{"compound": "one ruthenium adatom on a 1×1 commensurate silver overlayer two atomic layers thick on W(110)", "method": "transition-state theory on RPBE with r2SCAN+rVV10's prefactor", "remark": "not checked against measurements; a lower route may have been missed; a lower site may have been missed; the adatom is partly embedded, or the surface buckles under it; probably depends on the cell's size; the added element's arrangement is assumed; the prefactor is assumed, and may be tenfold off", "surface exchange rate per path for the adatom at 25 °C [s⁻¹]": 35000, "surface exchange rate per path for the adatom at 100 °C [s⁻¹]": 1.4e+06, "surface exchange rate per path for the adatom at 250 °C [s⁻¹]": 8.9e+07, "surface exchange rate per path for the adatom at 400 °C [s⁻¹]": 8.9e+08}